Calculated properties

- Mn2VO9 (P21): r2SCAN+U+rVV10 electron mass (along b) 4.3 m_e, electron mass (along [101]) 6.0 m_e, electron mass (at 21° from [10−1]) 20 m_e
- Cs2MgHF3 (Immm): DFT-r2SCAN electron effective mass 0.70 m_e
- intermetallic CaMg10Ag2 (Fmmm): DFT-r2SCAN mean Bader basin volume (Ca) 17.1 Å³, mean Bader basin volume (Mg) 14.9 Å³, mean Bader basin volume (Ag) 44.4 Å³
- yttrium manganese silver carbide (Y2MnAgC) (P4/mmm): DFT-r2SCAN interband ε2 (3 eV) 9.3, interband ε2 (5 eV) 5.1
- intermetallic Ba2Ag7In (P-4m2): DFT-r2SCAN width of hyperbolic range 0.00 eV, mean interband ε2 from 800 to 2500 nm 37
- Br8H2KMo (P-1): r2SCAN+U+rVV10 shifted to the HSE06 gap refractive index at long wavelengths 2.41, electronic permittivity 5.81, refractive index at 589 nm 1.83, birefringence at long wavelengths 0.460, birefringence at 589 nm 1.410, onset of direct absorption at 1 per μm 1.18 eV
- cesium potassium neptunium oxide (CsK2NpO4) (C2/m): r2SCAN shifted to the HSE06 gap refractive index at 589 nm (at 26° from a) 1.72, refractive index at 589 nm (at 35° from c) 1.89, refractive index at 589 nm (along b) 1.97
- lanthanum rhodium palladium antimonide (LaRhPdSb2) (P4/nmm): DFT-r2SCAN permittivity at 633 nm (ε1) 2.1, permittivity at 633 nm (ε2) 10